With r2SCAN, we obtain for InSn (C2/m, monoclinic) (at the lattice parameters of AgIn) an electronic DOS in a window of about ±0.2 eV centered on the Fermi energy of 0.439 states/eV per atom and a mean carrier speed at the Fermi energy of 15.27 10⁵ m/s.
Calculations on Zn3MgSe3Te (Amm2, orthorhombic) ((001) in-plane biaxial strain of +3%) with GAM yield a V/N of 27.9 Å³/atom.
With HSE06, we obtain for AgHf5 (P4/mmm, tetragonal) a C33 of 159.5 GPa, a C44 of 81.15 GPa, a ν (Hill average) of 0.264, a longitudinal sound speed in the polycrystalline material of 3.849 km s⁻¹, a v_t (polycrystal) of 2.179 km s⁻¹ and a Debye temperature derived from elastic moduli of 257.9 K.
Calculations on InTiSeS (R3m, rhombohedral) (at the lattice parameters of ZrInSeS) with PBEsol+DMFT yield a maximum PM-phase persistent d-shell moment of 0.326 Bohr magnetons, a largest instantaneous d-electron local moment of 1.527 Bohr magnetons and a quasiparticle mass enhancement 1/Z of 1.294.
With PBEsol, we obtain for RbCsAs2F8 (C2, monoclinic) a lattice parameter a of 12.57 angstrom, a lattice constant b of 4.787 angstrom, a unit-cell edge length c of 8.224 angstrom, a crystal density of 3.584 g/cm³, a mean NN distance of 2.025 angstrom and a cell angle beta (conventional cell) of 103.1 deg.
With PBEsol, we obtain for RhLiS2 (P-3m1, trigonal) (+1.5% shear, axes [0001] and [1-100]) (remark: without LO-TO splitting) a highest phonon wavenumber at q = 0 (without LO–TO splitting) of 335 cm⁻¹.
With BEEF-vdW, we obtain for InZnSr (C2/m, monoclinic) a theoretical band gap of 0.00 eV.
Calculations on β-NaFeO2-type MgSiN2 with PET-OMAD-S (machine-learned potential) yield a V/N of 10.7 Å³/atom.